Magnesium incorporated on the gallium sublattice complexed with manganese incorporated on the gallium sublattice (Mg_Ga–Mn_Ga) in α-GaN (charge 0, spin 3/2, about Cs symmetry, nucleus: Ga with 4 N at 1.94 to 1.98 Å, 3.17 Å from the atom with the most spin, mean of 2 alike) was studied in HSE06 hybrid DFT (remark: the isotropic part lacks core polarization), where its principal value of A(⁶⁹Ga) closest to zero equals 12.0 MHz, its intermediate-magnitude principal value of the ⁶⁹Ga hyperfine tensor equals 12.5 MHz and its gallium-69 hyperfine parameter along the principal axis of strongest coupling equals 14.4 MHz.